Formula  Symmetry  System  Functional  Remark  Result
HfTaW2Ge2  P4mm  -  vdW-DF-cx  -  electronic DOS in a window of about ±0.2 eV centered on the Fermi energy 0.677 states/eV per atom
CaLa2HfO6  R-3  -  PBEsol  doubtful  average electron effective mass 3.34 m_0
Ge5Si5C2  Cm  +1.6% uniaxial strain along [010]  r2SCAN  -  electronic DOS in a window of about ±0.4 eV centered on the Fermi energy 0.102 states/eV per atom; energy relative to the unstrained structure 2.015 meV atom⁻¹; σ_uniaxial (tensile > 0) 2.423 GPa
PdInF6  P-1  -2.4% strain applied along the [100] axis  PBEsol  doubtful: the average over energy may be far from the value at the Fermi level itself, and can even change the other way  electronic DOS in a window of about ±0.2 eV centered on the Fermi energy 0.591 states/eV per atom
Hg2MgSSe2  P-3m1  at the lattice parameters of Cd2MgSSe2  PBEsol  -  average distance from each atom to its closest neighbor 2.716 Å; mean bond length between the Hg site and its 6 nearest neighbours 2.775 Å
Cs2FeBrF6  I4/mmm  +2.4% strain applied along the [110] axis  PBEsol  -  calculated band gap E_g 0.24 eV
ScSiSe3  R-3  -  rev-vdW-DF2  -  cell volume per atom 24.3 Å^3/atom
WOCl3  C2/m  -  r2SCAN+rVV10  -  volumetric mass density 4.707 g/cm³; average distance from each atom to its closest neighbor 2.156 Å; unit-cell parameter a 12.17 Å; b 3.768 Å; c lattice constant 10.61 Å; conventional-cell β 117.3 °
CsNa2P  Fm-3m  -  HSE06  -  calculated direct gap E_g,dir 1.603 eV; m_h* (harmonic average over directions) 0.339 m_0
La2Pd4P3  I-4m2  -  PBEsol  -  calculated band gap E_g 0.00 eV
Mg2RhAl3  R-3m  under 10 GPa  PBEsol+DMFT  -  highest long-lived on-site d-electron moment in the paramagnetic (PM) phase 0.000 μB; maximum equal-time d-shell moment 1.026 μB; quasiparticle mass renormalisation 1.017
Hf2MoCo6Al3  P4/mmm  biaxial ε_∥ = +1.2%, (001) plane  PBEsol  -  cell volume per atom 13.1 Å^3/atom
Y5AgSe8  I-4  -  PBEsol  -  cell volume per atom 22.5 Å^3/atom
CaTcF6  Fm-3m  -  PET-MAD-S 1.6 (machine-learned potential)  -  B_0 60 GPa
Ba2SnIn  Cm  -  r2SCAN  -  shortest In–X distance (X in the first shell) 2.949 Å; first-shell In bond distance (max.) 2.949 Å
CO2  R-3c  at 1 GPa  HSE06+D3  -  average electron effective mass 0.70 m_0